Within RPBE//r2SCAN+rVV10, the removal of one surface atom as AlBr3(g) on initially clean α-Al$_2$O$_3$(1$\bar{1}$02) slab in which 4.1 oxygen atoms per nm² have each been exchanged for 2 Br (periodic surface cell, 1.22 nm² in area) (remark: not checked against measurements; a rebuilt layer, which a real surface needn't reach; an upper bound) is found to have an E$_{rem}$, lowest value among the sites found, any ligands sourced from the surface of 0.68 eV. Within HSE06//r2SCAN+rVV10, the removal of one surface atom as CI4(g) on 4H polytype SiC(11$\bar{2}$0), adsorbed I coverage 7.5 nm⁻² on the initially clean surface (periodic surface cell, 1.07 nm² in area) (remark: not checked against measurements; an upper bound) is found to have an E$_{rem}$, lowest value among the sites found, any ligands sourced from the surface of 4.24 eV.